{"formula": "free-standing monolayer 1H-MoS2 at 6% biaxial tension with two S vacancies, one in each face and as close as possible, plus one adsorbed Li atom", "case": "as-landed position, N_sheet = 79 with PBC", "xc": "r²SCAN+rVV10", "top filled electronic level, measured from the vacuum level on the side where the atom sits [eV]": -5.46, "LUMO energy referenced to vacuum at the atom-bearing face [eV]": -5.00}
{"formula": "polar Pca2₁ phase of ZrO2 doped with N on 3.12% of anion sites and compensated by vacancies on 1.56% of O sites", "case": "film normal (111), +2% biaxial strain, Zr32O61N2 supercell, collective polarization reversal through the tetragonal phase", "xc": "HSE06 on r²SCAN+rVV10 geometries", "remark": "the tetragonal structure is distorted", "calculated band-gap energy (at the transition state) [eV]": 4.79}
{"formula": "(0001)-oriented wurtzite Al0.67Sc0.33N between shorted (110)-oriented molybdenum electrodes", "case": "8 cation planes thick, ordered alloy with zigzag chains of the rarer cation, bcc Mo strained to fit the film, abrupt single-domain model, with W in place of the metal of the electrode's first plane at its top interface, polarized toward the top interface", "xc": "HSE06 band edges on the r²SCAN+rVV10 line-up", "remark": "this method missed its lab check", "φ_Bn at the interface where P points from the electrode into the film [eV]": 1.43, "electron Schottky barrier height with polarization pointing toward the interface [eV]": 1.84, "hole Schottky barrier height with polarization pointing away from the interface [eV]": 2.84, "p-type SBH (polarization into the interface) [eV]": 2.43}
{"formula": "beta-gallium(III) oxide", "sg": "C2/m", "case": "O-site Cl neighboring Ga-site Li, charge 0, spin 1/2, on the Ga site with 4 O at a mean 1.84 Å and the O site with 3 Ga at a mean 1.91 Å, about C1 symmetry, nucleus: O with 1 Li at 1.88 Å and 2 Ga at 1.89 to 2.00 Å, with the most spin", "xc": "HSE06", "principal component of A(¹⁷O) with the smallest absolute value [MHz]": 61.8, "¹⁷O principal hyperfine coupling constant (middle by magnitude) [MHz]": 64.4, "¹⁷O principal hyperfine coupling constant (largest in magnitude) [MHz]": -306, "core-polarisation term of the isotropic ¹⁷O HFCC [MHz]": 105}
{"formula": "5L MoSe2 stack with AbA BcB CaC BcB CaC stacking", "case": "stacking notation starts at the bottom, capitals mark anions", "xc": "r²SCAN+rVV10", "remark": "not checked against measurements", "site-averaged electrostatic potential difference φ_5 − φ_4 (layers indexed bottom to top) [mV]": -54.1, "interlayer charge transfer (electrons moving from layer 4 up to layer 5) [×10¹² cm⁻²]": 1.59}
{"formula": "the gas-phase dissociation AsMe2(NEt2) → AsMe(NEt2) + CH3", "xc": "CCSD(T)//ωB97X-D3(BJ)", "remark": "not checked against measurements", "bond strength (BDE, 0 K) [eV]": 2.59}
{"formula": "In2O3 in the amorphous phase", "case": "In atom (bonded to 6 O; 3.85 Å from the defect) at an O vacancy holding one H (charge +1; as H on metal; the missing O was bonded to 4 In; nearest metals In at 1.9 Å, In at 2.2 Å, In at 2.2 Å, In at 2.7 Å and In at 3.4 Å)", "xc": "LAK on r²SCAN geometries", "remark": "such values missed their lab check, which had only other elements; a learned potential made the glass", "¹¹⁵In NQCC (C_Q) [MHz]": 178}
{"formula": "3C-silicon carbide", "case": "Si-site Au, 3C polytype, charge 0, spin 3/2, about Td symmetry, nucleus: Si with 4 C at 1.88 to 1.89 Å, 6.18 Å from the atom with the most spin, mean of 12 alike", "xc": "HSE06", "remark": "the isotropic part lacks core polarization", "²⁹Si a_iso [MHz]": -0.56, "axial spin-dipolar term b of the ²⁹Si A-tensor (A∥ = a_iso + 2b) [MHz]": -0.31}